a vacant O site near the interface of SiO2 on 4H-SiC (0001) and (000-1) (3.1 Å into the amorphous SiO2 from interface 1, the Si face, (0001), of 4H-SiC against SiO2, total charge 0, reaction: Si-Si + HF → Si-F + H-Si) was studied in r²SCAN (remark: one path at one site in one model; not checked against measurements), where its energy change from the isolated neutral site and gaseous HF to the initial state equals 0.24 eV, its apparent reaction barrier measured from the isolated neutral site and gaseous HF equals 0.81 eV and its EFS relative to neutral site + HF(g) equals -1.65 eV.

an ordinary near-interfacial Si–Si bond in a SiO2-on-Si0.75Ge0.25(001) stack (Si0.75Ge0.25 strained to a∥ = a_Si) (1.5 Å into the Si0.75Ge0.25 from interface 1, total charge 0, reaction: Si-Si + HF → Si-F + H-Si) was studied in r²SCAN (remark: one path at one site in one model; not checked against measurements), where its energy change from the isolated neutral site and gaseous HF to the initial state equals 1.35 eV, its apparent reaction barrier measured from the isolated neutral site and gaseous HF equals 1.46 eV and its EFS relative to neutral site + HF(g) equals -0.35 eV.

Within r²SCAN+rVV10, a regular Si–O bond near the SiO2/GaN(1-100) interface (1.3 Å into the amorphous SiO2 from interface 1, total charge 0, reaction: Si-O + HF → Si-F + H-O) (remark: one path at one site in one model; not checked against measurements) is found to have an energy change from the isolated neutral site and gaseous HF to the initial state of -0.21 eV, an apparent reaction barrier measured from the isolated neutral site and gaseous HF of 1.43 eV and an EFS relative to neutral site + HF(g) of 0.67 eV.